crystal & symmetry & system & functional & remark & result \\
\hline
Ga7Rb & R-3m, no. 166 & r2SCAN structure & r2SCAN+SOC + Boltzmann transport with a constant mean free path & the same calculation in r2SCAN missed its lab check; a component's sign depends on the scattering that is assumed; so anisotropic that a polycrystal's value can lie far from the mean & ordinary RH (B ∥ a, B → 0, 295 K) -73.8 ×10⁻¹⁰ m³/C; normal Hall coefficient at 295 K in a weak magnetic field parallel to c (negative for n-type conduction) -17.5 ×10⁻¹⁰ m³/C; direction-averaged initial slope dρ_H/dB of the ordinary Hall resistivity at 295 K (negative if electron-like) -55.1 ×10⁻¹⁰ m³/C \\
bond scission of adsorbed CH3CH(CH3)NC(CH3)O that gives CH3C(CH3)NC(CH3)O* and H* on copper (111) & - & - & optB88-vdW//rev-vdW-DF2 & the same calculation in rev-vdW-DF2 missed its lab check & activation energy from the adsorbed reactant 1.36 eV \\